DFT results

crystal; theory; most stable charge with Fermi level in mid gap [e]
W_Mo in free-standing monolayer 2H-MoS2; r2SCAN+rVV10; 0.00